crystal  space group  case  method  strain normal to the (0001) plane [%]
TiMoS4  P-6m2  +2% (0001) biaxial strain  r²SCAN+D3(BJ)  -0.748
W2MoVTe8  P3m1  +1.5% (0001) biaxial strain  r²SCAN+rVV10  -0.836
NaLiGeTeO6  R3  -2% (0001) biaxial strain  HSE06  0.928
ordered Hf0.75Zr0.25S1.25Te0.75  P3m1  +2.4% (0001) biaxial strain  r²SCAN+D3(BJ)  -1.311
RuAg2Cu3  P3m1  -1.2% biaxial strain in the (0001) plane  PBEsol  0.890
ordered Ga0.25Al0.75As  R3m  -1% (0001) biaxial strain  PBEsol  0.532
GePb8C3  P3m1  -1% (0001) biaxial strain  r²SCAN+rVV10  0.343
Hf2CSe MAX phase  -  +2.4% (0001) biaxial strain  r2SCAN  -1.385
Mg6Rh2Pt  P-3m1  +1% (0001) biaxial strain  r2SCAN  -0.562
CaZnSi  P63/mmc  -2.25% (0001) biaxial strain  r2SCAN  2.024
Ru7Rh2Ni  P3m1  -3% (0001) biaxial strain  r2SCAN  1.872
ZnMn2CrO6  R3  +1.5% (0001) biaxial strain  r2SCAN  -1.470
hexagonal Ge2Bi2Te5  P-3m1  -1.6% (0001) biaxial strain  r²SCAN+rVV10  1.536
rhombohedral LaNiO3  -  +3% (0001) biaxial strain  r2SCAN  -2.288
Hf2TiSSe5  P3m1  +1% (0001) biaxial strain  HSE06+D3  -0.408
Sr2PtCu  P63/mmc  -3% (0001) biaxial strain  r2SCAN  1.706